Computed values

Sn-doped 3C-SiC (F-43m) with 3.12% of the C sites substituted (1.5×10²¹ cm⁻³), regularly spaced neutral dopants, constrained to the pristine r2SCAN cell, no SO coupling
functional: TASK on r2SCAN geometries
remark: not checked against measurements; the valence band edge is ill-defined
calculated mean energy of the second-lowest impurity band in the gap (above the valence band edge): 0.91 eV
calculated bottom of the second-lowest impurity band in the gap (above the valence band edge): 0.77 eV
calculated top of the second-lowest impurity band in the gap (above the valence band edge): 1.11 eV
filling of the second-lowest impurity band in the gap: 100 %
share on Sn of the second-lowest impurity band in the gap: 32 %
share on Sn's neighbors of the second-lowest impurity band in the gap: 19 %